Li2Sn3Br8 in C2/m; r2SCAN+rVV10; hole effective mass at 2° from [10−1]: 0.78 m_e; hole mass 21° off the ab-plane normal: 2.1 m_e; b-axis hole mass mh,b: 2.8 m_e